PET-OMAD-S (machine-learned potential) gives La$_{2}$Au$_{6}$SnSiAl$_{2}$ [C2/m, No. 12] (remark: doubtful: the cell and its end members may not have kept one structure) a formation energy referenced to the P2/m phases of LaAu$_{3}$SiAl and LaAu$_{3}$SnAl of 13.78 meV/atom.